DFT results

ZrN in No. 225, free-standing (100) slab, 2.98 nm thick,, thickness of 13 atomic planes
functional: RPBE on rescaled r2SCAN geometries
remark: not checked against measurements
excess energy over the bulk crystal (0 K): 0.059 eV/atom
excess energy per nominal surface area (0 K): 1.16 J/m²

PtSi in Pnma, free-standing 1.79 nm thick (001) film, 24 atomic layers, both faces Si-terminated and cut 0.66 Å above the next Pt layer
functional: PBEsol on rescaled r2SCAN geometries
remark: not checked against measurements
excess energy over the bulk crystal (0 K): 0.179 eV/atom
excess energy per nominal surface area (0 K): 1.71 J/m²